CeCo2SnGe [I4mm] by PET-OMat-S (machine-learned potential) → E<sub>f</sub> -0.41 eV per atom
BaSrF4 [P4/mmm] by DFT-PBE → E<sub>f</sub> -3.91 eV per atom
ordered SnS<sub>0.25</sub>Se<sub>0.75</sub> [Cc, #9] by MACE-MPA-0 (machine-learned potential) (remark: doubtful: it includes the strain energy of another functional's geometry) → E<sub>f</sub> -0.43 eV per atom
AuCuSnBi intermetallic [P3m1, #156] by DFT-PBEsol → E<sub>f</sub> -0.07 eV per atom
ordered PbSe<sub>0.2</sub>Te<sub>0.8</sub> [C2/m, #12] by PET-OMat-S (machine-learned potential) → E<sub>f</sub> -0.44 eV per atom
In<sub>2</sub>Cu intermetallic [Fm-3m, #225] by DFT-PBEsol → E<sub>f</sub> -0.03 eV per atom
Ga<sub>4</sub>AlPAs<sub>4</sub> [I-4m2, #119] by SevenNet-l3i5 (machine-learned potential) → E<sub>f</sub> -0.39 eV per atom
MnFePdNi<sub>5</sub> intermetallic [Immm, #71] by MACE-MPA-0 (machine-learned potential) → E<sub>f</sub> -0.08 eV per atom
Mn2Pt3Ni3 [P4mm] by DFT (LDA) (remark: doubtful: it includes the strain energy of another functional's geometry) → E<sub>f</sub> -0.10 eV per atom
PdNiZn2 [P4/mmm] by DFT (LDA) (remark: doubtful: it includes the strain energy of another functional's geometry) → E<sub>f</sub> -0.36 eV per atom
zinc nickel hydride Zn<sub>2</sub>NiH<sub>4</sub> [Cmmm, #65] by DFT-PBE (remark: doubtful: it includes the strain energy of another functional's geometry) → E<sub>f</sub> 0.18 eV per atom
TaVSe5 [I4mm] by DFT-PBE → E<sub>f</sub> -0.24 eV per atom
RbCoGaF6 [Imma] by PBE+U → E<sub>f</sub> -2.83 eV per atom
La1 Ni3 O7 Sr1 [#8] by PBE+U → E<sub>f</sub> -1.89 eV per atom
ordered CuS<sub>0.5</sub>Se<sub>0.5</sub> [P3m1, #156] by revPBE (remark: doubtful: it includes the strain energy of another functional's geometry) → E<sub>f</sub> -0.06 eV per atom
aluminum telluride Al<sub>2</sub>Te<sub>3</sub> [Cc, #9] by DFT-r2SCAN (remark: doubtful: it includes the strain energy of another functional's geometry) → E<sub>f</sub> -0.54 eV per atom [experimental value: Al2Te3 (phase not stated): formation enthalpy -319 kJ/mol, or -0.6612 eV/atom]